Task: estimate the DFT (PBEsol) result for In4Cu4TeSe3S4 (P1).
Answer: excess enthalpy over a mechanical mixture of P1 CuInSeS and P1 CuInTeS 9.614 meV atom⁻¹

Q: What does vdW-DF2 give for In2Cu2TeSeS2 (P1)?
A: The excess enthalpy over a mechanical mixture of P1 CuInSeS and P1 CuInTeS is 3.248 meV atom⁻¹.